Computed values

orthorhombic NiThC2 (111) (Amm2) by RPBE (remark: on the ThNi side of (111), nearest to Ni) → barrier to splitting gaseous N2 in RPBE 1.00 eV, barrier to splitting adsorbed N2 in RPBE 1.50 eV, transition-state energy for splitting N2 in RPBE 1.00 eV, energy of N2's fragments side by side in RPBE -0.16 eV
orthorhombic OsLuSi (101) (Pnma) by RPBE (remark: on (101), nearest to Os and Si) → barrier to splitting gaseous N2 in RPBE 0.47 eV, barrier to splitting adsorbed N2 in RPBE 1.30 eV, transition-state energy for splitting N2 in RPBE 0.47 eV, energy of N2's fragments side by side in RPBE -1.11 eV
orthorhombic CoYC2 (100) (Amm2) by RPBE (remark: on (100), nearest to C and Co) → barrier to splitting gaseous N2 in RPBE 2.07 eV, barrier to splitting adsorbed N2 in RPBE 2.71 eV, transition-state energy for splitting N2 in RPBE 2.07 eV, energy of N2's fragments side by side in RPBE 1.05 eV
orthorhombic Al2PtSr (010) (Cmcm) by RPBE (remark: on (010), nearest to Al) → barrier to splitting gaseous N2 in RPBE 1.29 eV, barrier to splitting adsorbed N2 in RPBE 1.48 eV, transition-state energy for splitting N2 in RPBE 1.29 eV, energy of N2's fragments side by side in RPBE 0.45 eV
tetragonal ZnIr3 (112) (I4/mmm) by RPBE → barrier to splitting gaseous N2 in RPBE 2.47 eV, barrier to splitting adsorbed N2 in RPBE 2.70 eV, transition-state energy for splitting N2 in RPBE 2.47 eV, adsorption energy of whole N2 in RPBE -0.23 eV, energy of N2's fragments side by side in RPBE 1.24 eV
LaDyNi4 (F-43m), (100) surface by RPBE (remark: on (100), nearest to Ni) → barrier to splitting gaseous N2 in RPBE 0.40 eV, barrier to splitting adsorbed N2 in RPBE 0.95 eV, transition-state energy for splitting N2 in RPBE 0.40 eV, energy of N2's fragments side by side in RPBE -0.92 eV
tetragonal PdLaSi (112) (I41md) by RPBE (remark: on the Si side of (112), nearest to Si) → barrier to splitting gaseous N2 in RPBE 0.79 eV, energy of N2's fragments side by side in RPBE -1.06 eV
orthorhombic Os2YB2 (111) (Fddd) by RPBE (remark: on (111), nearest to B and Os) → barrier to splitting gaseous N2 in RPBE 0.37 eV, barrier to splitting adsorbed N2 in RPBE 1.44 eV, transition-state energy for splitting N2 in RPBE 0.37 eV, energy of N2's fragments side by side in RPBE -0.95 eV